According to DFT (r2SCAN), the tetragonal polymorph of Hf0.5Zr0.5O2 (P42/nmc) with germanium replacing 18.8% of the host cations (stress-free, Hf13Zr13Ge6O64 SQS supercell, one configuration) (remark: not checked against measurements; the tetragonal cell is distorted, and is tetragonal only on average) has a ⟨ε_∞⟩ of 4.71.
According to DFT (r2SCAN), P42/nmc tetragonal HfO2, Ca on 6.25% of cation sites, compensating O vacancies on 3.12% of O sites (film constrained in plane to the (001) net of the polar phase, biaxially strained by +2%, own lowest-energy orientation, alloy modeled by one Hf30Ca2O62 SQS) (remark: not checked against measurements; the tetragonal cell is distorted, and is tetragonal only on average) has a ⟨ε_∞⟩ of 4.54.
According to DFT (LDA), Hf0.75Zr0.25O2 with the monoclinic P21/c structure, Sr acceptors on 6.25% of the cation sublattice, O-site vacancies (3.12%) providing charge compensation (stress-free, Hf23Zr7Sr2O62 SQS supercell, one configuration) (remark: not checked against measurements) has a ⟨ε_∞⟩ of 4.95.
At the r2SCAN+rVV10 level, tetragonal (P42/nmc) ZrO2 co-doped with Gd on 12.5% and Ge on 6.25% of the cation sites, with compensating vacancies on 3.12% of the O sites (stress-free, Zr26Gd4Ge2O62 SQS supercell, one configuration) (remark: not checked against measurements; the tetragonal cell is distorted, and is tetragonal only on average) shows a ⟨ε_∞⟩ of 4.89.
According to DFT (r2SCAN), P42/nmc tetragonal Hf0.5Zr0.5O2, Be on 3.12% of cation sites, compensating O vacancies on 1.56% of O sites (film constrained in plane to the (111) net of the polar phase, biaxially strained by -2%, own lowest-energy orientation, alloy modeled by one Zr16Hf15BeO63 SQS) (remark: not checked against measurements; the tetragonal cell is distorted, and is tetragonal only on average) has a ⟨ε_∞⟩ of 4.76.
According to DFT (LDA), polar orthorhombic HfO2 (No. 29) with 6.25% of the anions replaced by N and 3.12% of the O sites vacant to balance charge (Hf32O58N4 cell at its equilibrium lattice parameters) (remark: not checked against measurements) has a ⟨ε_∞⟩ of 5.36.
According to DFT (r2SCAN), ZrO2 with the monoclinic P21/c structure and 25% cationic substitution by Ge (stress-free, Zr24Ge8O64 SQS supercell, one configuration) (remark: not checked against measurements; the monoclinic phase is strongly distorted) has a ⟨ε_∞⟩ of 4.72.
According to DFT (LDA), Hf0.5Zr0.5O2 with the monoclinic P21/c structure, Fe acceptors on 12.5% of the cation sublattice, O-site vacancies (3.12%) providing charge compensation (stress-free, Hf14Zr14Fe4O62 SQS supercell, one configuration) (remark: not checked against measurements; the gap is narrow, which makes responses unsure) has a ⟨ε_∞⟩ of 5.45.
At the DFT-PBEsol level, polar orthorhombic (Pca21) Hf0.25Zr0.75O2 with Sc on 6.25% of the cation sites and compensating vacancies on 1.56% of the O sites (stress-free, one quasi-random Zr23Hf7Sc2O63 cell) (remark: not checked against measurements) shows a ⟨ε_∞⟩ of 5.37.
According to r2SCAN+rVV10, monoclinic (P21/c) HfO2 with Zr on 25% of the cation sites, with the dopants filling adjacent cation planes in turn, normal to the polar phase's a axis (stress-free, Hf24Zr8O64 cell) (remark: not checked against measurements) has a ⟨ε_∞⟩ of 4.66.
At the r2SCAN+rVV10 level, polar orthorhombic (Pca21) HfO2 with Ce on 9.38% of the cation sites (stress-free, Hf29Ce3O64 SQS supercell, one configuration) (remark: not checked against measurements) shows a ⟨ε_∞⟩ of 4.95.
At the DFT (r2SCAN) level, polar orthorhombic (Pca21) Hf0.25Zr0.75O2 with Ge on 3.12% of the cation sites (stress-free, Zr24Hf7GeO64 SQS supercell, one configuration) (remark: not checked against measurements) shows a ⟨ε_∞⟩ of 4.94.